Simulation summary

We ran r²SCAN molecular dynamics on a primary knock-on gallium atom in ordered In0.5Ga0.5As ([-0.75 1 0.93] kick in CuAu-ordered zinc blende, 144-atom cell, T = 0 K, struck atom bonded to 4 As, 65° from the nearest bond, line passing 2.0 Å from the In atom 3.6 Å ahead) and found that its peak kinetic energy of the most energetic secondary recoil for a primary recoil of 6.91 eV is 1.9 eV, its peak kinetic energy of the most energetic secondary recoil for a primary recoil of 7.57 eV is 0.2 eV and its peak kinetic energy of the most energetic secondary recoil for a primary recoil of 8.29 eV is 0.4 eV.
We ran r²SCAN molecular dynamics on a primary knock-on molybdenum atom in MoS2 (2H polytype, bonded to 6 S, 150-atom cell at 0 K, r2SCAN+rVV10 lattice, recoil about 3° off [10-10] and 65° from a bonded neighbour, impact parameter 1.4 Å to the Mo atom 2.8 Å ahead) and found that its peak kinetic energy of the most energetic secondary recoil for a primary recoil of 29.7 eV is 5.9 eV, its peak kinetic energy of the most energetic secondary recoil for a primary recoil of 35.7 eV is 6.8 eV, its peak kinetic energy of the most energetic secondary recoil for a primary recoil of 42.8 eV is 7.1 eV, its peak kinetic energy of the most energetic secondary recoil for a primary recoil of 46.9 eV is 7.3 eV and its peak kinetic energy of the most energetic secondary recoil for a primary recoil of 51.4 eV is 7.6 eV.
When a primary knock-on hafnium atom in HfO2 (monoclinic baddeleyite, a < b < c, β = 99°, bonded to 7 O, 192-atom supercell at 0 K, recoil about 3° off a bond axis, pointing towards that neighbour, 3° from pointing at a bonded neighbour, 112° from the c axis, impact parameter 0.2 Å to the O atom 2.0 Å ahead) is calculated with r²SCAN molecular dynamics, the peak kinetic energy of the most energetic secondary recoil for a primary recoil of 42.8 eV is 6.5 eV, the peak kinetic energy of the most energetic secondary recoil for a primary recoil of 46.9 eV is 7.3 eV and the peak kinetic energy of the most energetic secondary recoil for a primary recoil of 51.4 eV is 8.1 eV.
When a recoiling W atom in WS2 (2H polytype, bonded to 6 S, 150-atom cell at 0 K, at r2SCAN+rVV10's lattice, kicked about 3° off the line of one of its bonds, towards that neighbour, 3° from pointing at a bonded neighbour, 130° from the c axis, on a line that passes 0.1 Å from the S atom 2.4 Å ahead) is calculated with r²SCAN molecular dynamics, the peak kinetic energy of the most energetic secondary recoil for a primary recoil of 6.91 eV is 1.8 eV, the peak kinetic energy of the most energetic secondary recoil for a primary recoil of 11.9 eV is 3.4 eV, the peak kinetic energy of the most energetic secondary recoil for a primary recoil of 17.2 eV is 5.3 eV, the peak kinetic energy of the most energetic secondary recoil for a primary recoil of 20.6 eV is 6.6 eV, the peak kinetic energy of the most energetic secondary recoil for a primary recoil of 24.8 eV is 8.3 eV and the peak kinetic energy of the most energetic secondary recoil for a primary recoil of 27.1 eV is 9.2 eV.